Simulation summary

r2SCAN run on Co2Ga (space group I4/mmm, No. 139) finished: bulk modulus = 161 GPa
r2SCAN run on Mg2Pd2H (space group Cmce, No. 64) finished: bulk modulus = 100 GPa
r²SCAN+U run on Cr2Ti3SiO10 (space group C2) finished: bulk modulus = 150 GPa
r2SCAN run on CaHg2F6 (space group P-31m) finished: bulk modulus = 60 GPa
r²SCAN+rVV10 run on CdIn2SiAs4 (space group I-42m) finished: bulk modulus = 65 GPa
r²SCAN+U run on Mg10Mn9FeGe10O40 (space group R-3m, No. 166) finished: bulk modulus = 175 GPa
r²SCAN+U run on AlMo(BO3)2 (space group R-3, No. 148) finished: bulk modulus = 210 GPa
r2SCAN run on CuBeGaSe3 (space group Cm, No. 8) finished: bulk modulus = 72 GPa
r²SCAN+rVV10 run on ordered Sr0.5Ca1.5PbSnPo3Te (space group Fmmm, No. 69) finished: bulk modulus = 41 GPa
r2SCAN run on half-Heusler NbCoSb finished: bulk modulus = 168 GPa
r2SCAN run on Bi2RuO6 (space group P-1) finished: bulk modulus = 89 GPa
r²SCAN+U run on WBO4 (space group I41/a, No. 88) finished: bulk modulus = 358 GPa
r2SCAN run on Y2TiO2N2 (space group R3m) finished: bulk modulus = 184 GPa
r²SCAN+U run on ZnMnO2 (space group I-42m) finished: bulk modulus = 134 GPa
r2SCAN run on NbFe6Ga3Al2 (space group P2/m, No. 10) finished: bulk modulus = 133 GPa
PBEsol run on TiNbFe4Sn2 (space group P4/mmm, No. 123) finished: bulk modulus = 195 GPa